Calculated properties

r2SCAN gives PtLaTe (space group Pnma) a shear modulus of 18 GPa and a Young's modulus E of 50 GPa.
r²SCAN+U predicts that NiTaO4 (space group I41md) has a shear modulus of 91 GPa and a Young's modulus E of 235 GPa.
r²SCAN+rVV10 predicts that Bi2Nd (space group Cmce) has a shear modulus of 27 GPa and a Young's modulus E of 69 GPa.
r²SCAN+rVV10 predicts that CdSb2 (space group I4122) has a shear modulus of 16 GPa and a Young's modulus E of 42 GPa.
r2SCAN predicts that ZrMgCu2O4 (space group P2/m) has a shear modulus of 47 GPa and a Young's modulus E of 126 GPa.
PBEsol predicts that MoZrGe (space group I4/mmm) has a shear modulus of 46 GPa and a Young's modulus E of 128 GPa.
r2SCAN predicts that HfTiC2 (space group R-3m) has a shear modulus of 189 GPa and a Young's modulus E of 453 GPa.
r2SCAN predicts that Ga2AuIr8Ta9Ge7 (space group Imm2) has a shear modulus of 82 GPa and a Young's modulus E of 217 GPa.
r²SCAN+rVV10 gives InHgAgSe3 (space group C2221) a shear modulus of 12 GPa and a Young's modulus E of 33 GPa.
r2SCAN gives YZrCoNiSb2 (space group R3m) a shear modulus of 72 GPa and a Young's modulus E of 180 GPa.
r2SCAN gives ThSiH2 (space group P3m1) a shear modulus of 45 GPa and a Young's modulus E of 114 GPa.
r2SCAN gives RuSi (space group Pnma) a shear modulus of 115 GPa and a Young's modulus E of 297 GPa.